Simulation summary

## Pt3Al (Pm-3m), (311) surface, 3.5 Å film
HSE06 results
calculated energy gap: 0.00 eV

## tetragonal Ba₂As(1 0 0) surface (I4/mmm), 7.4 Å slab
HSE06 results
work function φ: 2.46 eV

## rhombohedral Ta₄TiC₅ (R3̄m), Hf_Ta center (site 2 of 2), 1 of 16 replaced
HSE03 results
DOS near E_F (about ±0.4 eV): 0.263 states/eV per atom

## Ra2CuPoO6 (Fm-3m)
HSE06 results
DOS near E_F (about ±0.4 eV): 0.213 states/eV per atom

## sanguite (potassium trichloridocuprate(II))
vdW-DF2 results
remark: not the ground state
magnetic moment per atom: 0.20 μB per atom

## orthorhombic Pb₄SnS₃Se₂(1 0 0) surface (Imm2), 8.4 Å slab
EV93 results
electron affinity χ: 2.87 eV

## tetragonal Al₂SbBi(1 1 0) surface (I4̄2d), 17.7 Å slab
r2SCAN results
surface energy γ: 0.57 J/m^2

## hexagonal Ba₃MnN₃(0001) surface (P6₃/m), 5.4 Å slab
r2SCAN results
work function φ: 2.31 eV

## rhombohedral Nb₂Mo₃(0001) surface (R3̄m), 9.2 Å slab
HSEsol results
work function φ: 3.92 eV

## cubic AuSnSb (F4̄3m), Bi_Sb center, 1 of 8 replaced
PBEsol results
substitutional energy: -0.04 eV

## tetragonal Ba₂Hg (I4/mmm), Au_Hg center, 1 of 9 replaced
r2SCAN results
substitutional energy: -0.25 eV

## tetragonal RuIr₂NiAl₄ (P4mm)
MACE-MPA-0 (machine-learned potential) results
remark: without LO-TO splitting
maximum zone-center phonon frequency (no LO-TO splitting): 389 1/cm

## monoclinic Sn₂Ge₃S₂Se₃ (Cm), Pb_Ge center (site 1 of 3), 1 of 9 replaced
LDA results
remark: doubtful: it includes the strain energy of another functional's geometry
substitutional energy: -0.45 eV

## rhombohedral LaNi₂Ga (R3̄m)
HSEsol results
calculated energy gap: 0.00 eV

## monoclinic Mo₂HfTaC₂N₂ (C2/m)
r2SCAN results
atomic volume: 10.9 Å^3/atom

## monoclinic Ba₂SiSe₂S₂ (P2₁/m)
PBEsol results
remark: doubtful
directionally averaged hole effective mass (harmonic mean): 0.442 m₀

## hexagonal YIr₆Ge₃Si (P6̄m2), Si_Ge× center, 33-atom simulation cell, with respect to the elemental phases
r2SCAN-L results
remark: doubtful: it includes the strain energy of another functional's geometry
formation enthalpy: -0.85 eV

## tetragonal TaVW₄Mo₂ (P4̄m2), Va_W× center (site 3 of 3), 32-atom simulation cell, with respect to the elemental phases
LDA results
remark: doubtful: it includes the strain energy of another functional's geometry
formation enthalpy: 4.44 eV

## Mg2TaAlB8 (P6/mmm), neutral Ta vacancy, 48-atom cell
r2SCAN results
DOS near E_F (about ±0.4 eV): 0.129 states/eV per atom

## double perovskite Ca₂NiWO₆(0 1 0) surface, 11.0 Å slab
HSEsol results
remark: doubtful: it includes the strain energy of another functional's geometry
surface energy γ: 1.47 J/m^2

## CaZnSn (F-43m), Cd substituting for Sn, 1 in 8
r2SCAN+SOC results
substitutional energy: 1.20 eV

## monoclinic zirconium(IV) oxide (P2₁/c), W_Zr center, 1 of 8 replaced
HSE06 results
remark: doubtful: differences from other cells or methods may come from unequal k-meshes, smearings or other settings
largest local magnetic moment (spin contribution): 1.086 Bohr magnetons

## monoclinic Au₄Cu₂Li₂Zn (C2/m)
PBEsol results
atomic volume: 14.5 Å^3/atom

## ScPt2Zn (P63/mmc)
r2SCAN+SOC results
remark: doubtful: it includes the strain energy of another functional's geometry
E_f: -0.97 eV atom⁻¹

## monoclinic BaSn₂Te₃(1 0 0) surface (C2/c), 14.0 Å slab
LDA results
electron affinity χ: 4.61 eV

## Mg3MoO6 (R-3), neutral Mg interstitial, 40-atom cell
LDA results
total magnetic moment per cell: 2 Bohr magnetons
largest local magnetic moment (spin contribution): 0.685 Bohr magnetons

## orthorhombic Sc₆Zn₅Sn(0 1 0) surface (Cmmm), 7.1 Å slab
HSE06 results
calculated energy gap: 0.00 eV

## rhombohedral Ca₂Rh₃As (R3̄m), As_Rh× center, simulation box of 24 atoms
PBEsol results
DOS near E_F (about ±0.4 eV): 0.505 states/eV per atom

## BaS3 (Aea2), (100) surface, 10.3 Å film
HSE06 results
electron affinity χ: 2.70 eV

## tetragonal ScPdIn₅ (P4/mmm), Oᵢ× center, simulation box of 28 atoms
HSEsol results
DOS near E_F (about ±0.4 eV): 0.313 states/eV per atom

## Pd8AgZn2 (Immm), (010) surface, 10.3 Å film
r2SCAN results
surface energy γ: 1.59 J/m^2

## spinel CdRh₂O₄
PBEsol+DMFT results
largest long-lived d-shell local moment in the paramagnetic state: 0.000 Bohr magnetons
maximum instantaneous local moment of a d shell: 0.986 Bohr magnetons